Simulation summary

| compound | symmetry | functional | bulk modulus [GPa] |
|---|---|---|---|
| Sc3Lu5C6 | P1 | PET-OMat-S (machine-learned potential) | 92 |